At the r2SCAN+rVV10 level, the CF2 adsorption complex on an isolated two-dimensional MoS2 single layer (0.72 intact molecules per nm²) (remark: not checked against measurements) shows an energy of adsorption, negative when adsorption is favorable of -0.18 eV. At the r2SCAN+rVV10//rev-vdW-DF2 level, MoO2Br/t-MoSi2(112) (Si-terminated) (remark: the same calculation in rev-vdW-DF2 missed its lab check; the surface itself rearranges) shows an Ead (negative = bound) of -5.29 eV and a reaction energy to form it from solid molybdenum and gaseous HBr, H2O and H2 of -3.42 eV.